First-principles data

## Y3Ni2Au (P4/mmm, #123), at the lattice parameters of Y3Ni2Cu
TASK results
density of states within about 0.2 eV of the Fermi energy: 0.630 states/eV per atom

## Al2BiSe (R-3m, #166)
r2SCAN results
density of states within about 0.2 eV of the Fermi energy: 0.316 states/eV per atom

## TiTa2W5 (I4/mmm, #139)
HISS+SOC results
density of states within about 0.2 eV of the Fermi energy: 0.737 states/eV per atom

## In4N2PAs (P3m1)
SCAN results
density of states within about 0.2 eV of the Fermi energy: 0.090 states/eV per atom

## HfTe2 (P6_3mc, #186)
LDA (VWN) results
density of states within about 0.2 eV of the Fermi energy: 0.298 states/eV per atom

## CuAg8 (I4/mmm, #139)
r2SCAN results
remark: doubtful
density of states within about 0.2 eV of the Fermi energy: 0.245 states/eV per atom

## ZrCuGa (F-43m, #216)
HSE06 results
density of states within about 0.2 eV of the Fermi energy: 0.066 states/eV per atom

## D022 VPt3 (I4/mmm, #139), +1% (100) biaxial strain
LDA results
density of states within about 0.2 eV of the Fermi energy: 1.013 states/eV per atom
mean carrier speed at the Fermi energy: 2.941 10⁵ m/s
spin polarization around the Fermi energy: 17.49 %
max. atomic spin moment m_s: 0.371 μ_B
experiment: unstrained VPt3 (phase not stated): ordered moment = 1 μB (for V, 1.7 K, atomically ordered)

## HfMoTi2N4 (Pmmm, #47)
r2SCAN results
density of states within about 0.2 eV of the Fermi energy: 0.432 states/eV per atom

## Ge3S2Se3Te (P3m1, #156), at the lattice parameters of Hf3S2Se3Te
HSE12s+SOC results
density of states within about 0.2 eV of the Fermi energy: 0.314 states/eV per atom

## In2NAs (P-4m2, #115), (001)-plane biaxial strain: -2.4%, cell clamped out of plane
PBEsol+SOC results
density of states within about 0.2 eV of the Fermi energy: 0.194 states/eV per atom
mean carrier speed at the Fermi energy: 2.929 10⁵ m/s

## W2Ag (Fmmm)
PBEsol results
density of states within about 0.2 eV of the Fermi energy: 0.694 states/eV per atom
mean carrier speed at the Fermi energy: 5.184 10⁵ m/s

## TiNi2Si2 (P4/mbm), on the lattice of MoNi2Si2
PBEsol results
density of states within about 0.2 eV of the Fermi energy: 0.614 states/eV per atom
spin polarization around the Fermi energy: 0.58 %

## Ir2PdAl3 (P4/mmm, #123)
r²SCAN+SOC results
density of states within about 0.2 eV of the Fermi energy: 0.172 states/eV per atom

## ZrNbW4 (F-43m, #216)
LAK results
density of states within about 0.2 eV of the Fermi energy: 0.425 states/eV per atom

## SrPtAl (P-62m, #189), at the lattice parameters of CaPtAl
PBEsol results
density of states within about 0.2 eV of the Fermi energy: 0.494 states/eV per atom

## VTaCB (P-6m2, #187), at the lattice parameters of VTaCN
LAK results
density of states within about 0.2 eV of the Fermi energy: 0.292 states/eV per atom
mean carrier speed at the Fermi energy: 4.829 10⁵ m/s

## LaIr3Ni2 (P6/mmm, #191)
r²SCAN+rVV10 results
density of states within about 0.2 eV of the Fermi energy: 0.815 states/eV per atom

## Zr2CuAs4 (P-4m2)
PBEsol results
density of states within about 0.2 eV of the Fermi energy: 0.252 states/eV per atom
arithmetic mean of the Voigt and Reuss shear moduli: 56.72 GPa
E_Hill: 147.1 GPa
stiffness matrix element C11: 201.7 GPa
stiffness matrix element C12: 93.09 GPa
stiffness matrix element C13: 93.58 GPa

## TiZrWN3 (P-6, #174), at the lattice parameters of TiNbWN3
MS-B86bl results
density of states within about 0.2 eV of the Fermi energy: 0.488 states/eV per atom

## Y3Pt2Ga (P4/mmm)
HSE06 results
density of states within about 0.2 eV of the Fermi energy: 0.445 states/eV per atom
arithmetic mean of the Voigt and Reuss shear moduli: 40.23 GPa
E_Hill: 105.6 GPa
stiffness matrix element C11: 141.2 GPa
stiffness matrix element C12: 81.56 GPa
stiffness matrix element C13: 60.62 GPa

## body-centered cubic Ta, under uniaxial strain of -1.2% in the [111] direction
HISS+SOC results
density of states within about 0.2 eV of the Fermi energy: 1.018 states/eV per atom
mean carrier speed at the Fermi energy: 6.951 10⁵ m/s
E(ε) − E(0): 2.076 meV/atom
uniaxial stress σ (positive in tension): -3.282 GPa

## La2AuAl7 (P-4m2, #115)
r2SCAN results
density of states within about 0.2 eV of the Fermi energy: 0.266 states/eV per atom

## Sc2Ti4C3 (C2/m)
PBEsol results
density of states within about 0.2 eV of the Fermi energy: 0.676 states/eV per atom
arithmetic mean of the Voigt and Reuss shear moduli: 71.30 GPa
E_Hill: 177.8 GPa
Poisson's ratio ν_H in the Hill approximation: 0.247
v_L (polycrystal): 7.153 km/s
transverse sound velocity v_t of the polycrystalline aggregate: 4.148 km/s